First-principles data

PBEsol ΔSCF on r²SCAN+rVV10 geometries run on bare Al(111), surface Al atom (bonded to 9 Al, and to F of the adsorbate; 0.2 Å above the adsorbate-free surface's top heavy atom) beside reacted hexafluorobutadiene (split into 2 × F (on Al) and C4F4 (on Al)), coverage 0.91 per nm² (remark: its lab check passed, but had no case like this; other products may be lower) finished: Al 2p3/2 binding energy (referenced to the Fermi level, calibrated to one measured line) = 72.86 eV, Al 2p3/2 chemical shift referenced to the substrate's own Al 2p3/2 line = 0.22 eV
HSE06 ΔSCF on r²SCAN+rVV10 geometries run on bare α-Al2O3 (0001) substrate, surface Al atom (bonded to 3 O, and to O of the adsorbate; 0.5 Å above the adsorbate-free surface's top heavy atom) beside intact adsorbed HCHO, at a coverage of 0.73/nm² (remark: its calibration, in a metal, may not carry over) finished: Al 2p3/2 binding energy (referenced to the vacuum level of the adsorbate-free surface, calibrated to one measured line) = 78.43 eV
HSE06 ΔSCF on r²SCAN+rVV10 geometries run on (0001) surface of AlN with three fluorine atoms for every four outermost aluminum atoms, surface Al atom (bonded to F and 3 N; 1.7 Å below the adsorbate-free surface's top heavy atom; one of 3 alike) beside intact adsorbed SiMe3Cl, at a coverage of 1.00/nm² (remark: its lab check passed, but had no case like this; the slab has an unscreened polarization field; the slab's own field lowers the top's lines by roughly 0.55 eV against the substrate's; its calibration, in a metal, may not carry over; at best metastable, as a reacted form is lower; a bond of the surface opens) finished: Al 2p3/2 binding energy (referenced to the vacuum level of the adsorbate-free surface, calibrated to one measured line) = 79.74 eV